Crystal & Symmetry & System & Functional & Remark & Result \\
\hline
Mg4P6N12S & I-43m & O on N's site & r2SCAN with HSE06 band edges & - & E(+1/-1) - E_VBM 4.07 eV; E_CBM - E(+1/-1) 2.29 eV \\
Ba8Al10O5(BO3)12 & P-1 & O vacancy, site 2i at 0.32 0.29 0.09 & r2SCAN with HSE06 band edges & - & E(+2/0) - E_VBM 3.00 eV; E_CBM - E(+2/0) 3.24 eV; E(0/-1) - E_VBM 6.06 eV; E_CBM - E(0/-1) 0.19 eV \\
BaNdGaO4 & P212121, no. 19 & point defect H_i & hybrid DFT (HSE06) & 4f levels left out & E(+1/-1) - E_VBM 3.36 eV; E_CBM - E(+1/-1) 2.12 eV \\
Cd8Te7Se & F-43m, no. 216 & point defect F_Se & r2SCAN+rVV10 with HSE06 band edges & - & E(+1/-1) - E_VBM 1.12 eV; E_CBM - E(+1/-1) 0.27 eV \\
Mg2CdZnSe4 & I-42m, no. 121 & point defect V_Mg & r2SCAN+rVV10 with HSE06 band edges & further charges may be stable & E(+2/0) - E_VBM 0.59 eV; E_CBM - E(+2/0) 2.13 eV; E(-1/-2) - E_VBM 1.55 eV; E_CBM - E(-1/-2) 1.17 eV \\
h-boron nitride & P63/mmc, no. 194 & nearest-neighbor Mg_B–V_B pair & hybrid DFT (HSE06) & Mg_B–v_B(-1) has rearranged away from the named sites; Mg_B–v_B(-2) may not be converged; Mg_B–v_B can rearrange into a lower defect & E(-1/-2) - E_VBM 2.92 eV; E_CBM - E(-1/-2) 2.63 eV \\
chalcopyrite cadmium germanium diphosphide & - & point defect P_Ge & hybrid DFT (HSE06) & further charges may be stable & E(+1/-1) - E_VBM 1.55 eV; E_CBM - E(+1/-1) 0.12 eV \\
AgCu2PS4 & Pmn21, no. 31 & point defect H_i & DD-RSH-CAM & - & E(+1/-1) - E_VBM 1.45 eV; E_CBM - E(+1/-1) 1.41 eV \\